Q: What does transition-state theory on r2SCAN+rVV10 give for the reaction N-H* + Ru(EtCp)2 → N-Ru(EtCp)* + EtCpH (Ru(EtCp)2 = bis(ethylcyclopentadienyl)ruthenium) at a full inhibitor layer of phenol (bound by phenol → C6H5O* + H*; 1.7 per nm²) on amorphous Si3N4 film surface with NH2 and NH site densities of 4.3 and 4.3 nm⁻², respectively (1.16 nm² periodic slab, gas held at 10 Pa) (remark: not checked against measurements; its edge-sharing tetrahedra may be unusually reactive; one patch of a glass that a learned potential made; the slab has a lower form; with estimated vibrations)?
A: The 250 °C desorption rate constant of the gaseous product, as log10(k/s⁻¹) is 10.5 and the base-10 logarithm of the reactive sticking coefficient, 250 °C is -21.4.

Task: estimate the transition-state theory on r2SCAN+rVV10 result for the reaction C4H10N* → C4H9N + H* at a full inhibitor layer of butylamine (bound by BuNH2 → C4H10N* + ½ H2; 5.6 per nm²) on TiN(100) (clean surface) (1.78 nm² surface unit cell) (remark: this method missed its lab check on layers' densities and losses).
Answer: 250 °C desorption rate constant of the gaseous product, as log10(k/s⁻¹) 6.7

Task: estimate the transition-state theory on HSE06-D3(BJ)//r2SCAN+rVV10 result for the reaction Ru(dmbd)(CO)3 → Ru(dmbd)(CO)2* + CO (Ru(dmbd)(CO)3 = tricarbonyl(2,3-dimethylbutadiene)ruthenium) on (-111) facet of monoclinic HfO2 bearing 2.3 terminal and 6.9 bridging chlorine atoms per square nanometer (1.31 nm² periodic slab, gas held at 10 Pa) (remark: not checked against measurements; includes the strain of a crowded layer).
Answer: 250 °C desorption rate constant of the gaseous product, as log10(k/s⁻¹) 12.9

Task: estimate the transition-state theory on HSE06-D3(BJ)//r2SCAN+rVV10 result for the reaction O-H* + Ru(EtCp)2 → O-Ru(EtCp)* + EtCpH (Ru(EtCp)2 = bis(ethylcyclopentadienyl)ruthenium) at a full inhibitor layer of acetic acid (bound by AcOH + OH* → C2H3O2* + H2O; 3.4 per nm²), less one molecule per cell, on a-SiO2 with a surface OH coverage of 4.1 per nm² (1.45 nm² periodic slab, gas held at 10 Pa) (remark: not checked against measurements; one patch of a glass that a learned potential made; the slab has a lower form; with estimated vibrations).
Answer: 250 °C desorption rate constant of the gaseous product, as log10(k/s⁻¹) 10.6